formula & symmetry & functional & result \\
\hline
Rb$_{2}$CdSnTe$_{4}$ & I$\bar{4}$2m & the study of doping limits (r2SCAN, against HSE06's band edges) & n-type Fermi-level pinning position below the conduction band edge -0.05 eV \\
TiGeO$_{4}$ & Cmmm & the study of doping limits (r2SCAN, against HSE06's band edges) & n-type Fermi-level pinning position below the conduction band edge -0.73 eV; lowest Fermi level attainable by p-type doping, referenced to the VBM 0.98 eV \\
stannite Cu$_{2}$CdSiTe$_{4}$ & I$\bar{4}$2m & the study of doping limits (r2SCAN+rVV10, against HSE06's band edges) & n-type Fermi-level pinning position below the conduction band edge 0.77 eV; lowest Fermi level attainable by p-type doping, referenced to the VBM -0.09 eV \\
CuCd2GaTe4 & I-42m & the study of doping limits (r2SCAN+rVV10, against HSE06's band edges) & n-type Fermi-level pinning position below the conduction band edge 0.511 eV; lowest Fermi level attainable by p-type doping, referenced to the VBM 0.19 eV \\
Pm$_{2}$MgSe$_{4}$ & Fd$\bar{3}$m & the study of doping limits (r2SCAN+rVV10, against HSE06's band edges) & n-type Fermi-level pinning position below the conduction band edge -0.85 eV; lowest Fermi level attainable by p-type doping, referenced to the VBM 0.61 eV \\
InSiTe3 & P-31m & the study of doping limits (r2SCAN+rVV10, against HSE06's band edges) & n-type Fermi-level pinning position below the conduction band edge -0.42 eV; lowest Fermi level attainable by p-type doping, referenced to the VBM -0.06 eV; minimum of the electron and hole doping limits -0.42 eV \\
K$_{2}$MgS$_{2}$ & Ibam & the study of doping limits (r2SCAN, against HSE06's band edges) & n-type Fermi-level pinning position below the conduction band edge -0.05 eV; lowest Fermi level attainable by p-type doping, referenced to the VBM 0.21 eV \\
TiS2 & R-3m & the study of doping limits (r2SCAN+rVV10, against HSE06's band edges) & n-type Fermi-level pinning position below the conduction band edge -0.45 eV; lowest Fermi level attainable by p-type doping, referenced to the VBM 0.32 eV \\
SrPrCuSe$_{3}$ & Pnma & the study of doping limits (r2SCAN+rVV10, against HSE06's band edges) & n-type Fermi-level pinning position below the conduction band edge 0.39 eV; lowest Fermi level attainable by p-type doping, referenced to the VBM 0.39 eV \\
Na$_{2}$Zn$_{2}$O$_{3}$ & P4$_{3}$2$_{1}$2 & the study of doping limits (r2SCAN, against HSE06's band edges) & n-type Fermi-level pinning position below the conduction band edge -0.41 eV; lowest Fermi level attainable by p-type doping, referenced to the VBM 0.34 eV \\
BeZnSi$_{2}$As$_{4}$ & I$\bar{4}$2m & the study of doping limits (r2SCAN, against HSE06's band edges) & n-type Fermi-level pinning position below the conduction band edge -0.03 eV; lowest Fermi level attainable by p-type doping, referenced to the VBM -0.31 eV \\
MgAgAs-type hafnium nickel tin & - & the study of doping limits (r2SCAN+rVV10, against HSE06's band edges) & n-type Fermi-level pinning position below the conduction band edge -1.00 eV; lowest Fermi level attainable by p-type doping, referenced to the VBM -0.64 eV \\